Σ59 (7-13)[11-2] symmetric tilt grain boundary in rock-salt TaC by DFT (r2SCAN) → minimum C-C internuclear distance 1.49 Å, minimum C-Ta distance 2.07 Å, minimum Ta-Ta internuclear distance 2.75 Å